At the DFT (r2SCAN) level, SnAu2Ag (space group #36) shows a mean atomic volume of 20 Å³/atom.
At the vdW-DF level, GaAl2Zn3Pt6 (space group #65) (remark: doubtful: it includes the strain energy of another functional's geometry) shows an enthalpy of formation of -0.7 eV per atom.
At the DFT (r2SCAN) level, Al2Ru6Ni3Ir (space group #156) shows a near-Fermi-level density of states (DOS, window half-width ≈ 0.4 eV) of 1.185 states/eV per atom.
According to DFT (LDA), rutile SnO2 (remark: doubtful: it includes the strain energy of another functional's geometry) has an enthalpy of formation of -2.0 eV per atom. In the lab, it shows a formation enthalpy of -580.7 kJ/mol (tetragonal, 298 K).
According to DFT-PBEsol, Pd2BaS4 (space group #11) has a calculated smallest valence-to-conduction band gap at the same k-point of 1.079 eV.
According to BEEF-vdW, Sn3Cu2AuPd6 (space group #47) ((010) plane strained biaxially by -1.5%) has a near-Fermi-level density of states (DOS, window half-width ≈ 0.4 eV) of 0.476 states/eV per atom, an energy difference ΔE with respect to the unstrained lattice of 2.991 meV atom⁻¹ and an average of the two in-plane principal stresses (tension taken as positive) of -1.754 GPa.
At the DFT (LDA) level, Pt2VGe (space group #139) (remark: not the ground state) shows a calculated band gap Eg of 0.0 eV.
According to DFT (r2SCAN), Y3GaO6 (space group Cmc21) (remark: doubtful) has a directional harmonic mean hole mass ⟨1/mh*⟩⁻¹ of 1.901 m0.